DFT results

## Zr3Nb2N5 in C2/m, (100) surface, 18.4 Å film
r2SCAN results
nearest-neighbor distance averaged over all atoms: 2.172 Å
separation of the film's two opposite outermost atomic planes: 17.19 Å
shortest interatomic distance: 2.016 Å